Computed values

| compound | symmetry | system | functional | remark | minimum distance from H to its nearest neighbors [Å] | maximum first-shell H–neighbour separation r_max [Å] |
|---|---|---|---|---|---|---|
| CaH2O2 | P-3m1 | +4.5% biaxial strain in the (0001) plane | PBE+D3(BJ) | doubtful | 0.974 | 0.974 |